Computed values

formula & symmetry & system & method & energy relative to the unstrained cell [meV/atom] & mean in-plane stress, positive in tension [GPa] \\
\hline
NaNCO & #160 & (11-20) in-plane biaxial strain of +2% & PET-OMat-S (machine-learned potential) & 2.269 & 1.199 \\